PBEsol predicts that the F-decorated Σ13(510)/[001] STGB in bcc-W (GB solute coverage = 1.3 atoms nm⁻²) (remark: the same calculation in r2SCAN missed its lab check) has an impurity segregation energy at its preferred segregation site, relative to its preferred site in bulk tungsten (negative if bound) of -3.45 eV.